DFT results

With PBEsol ΔSCF on r2SCAN+rVV10 geometries, we obtain for a surface Ti atom (bonded to 2 F and 4 O, and to O of the adsorbate; 1.5 Å below the adsorbate-free surface's top heavy atom) beside intact adsorbed HCOOH on fluorinated anatase TiO2(101), with 5.2 terminal F and 5.2 bridging F per nm² (coverage 0.86 per nm²) (remark: its lab check passed, but had no case like this; less sure for a transition metal in a compound) a Ti 2p3/2 binding energy shift relative to the substrate peak of 0.73 eV.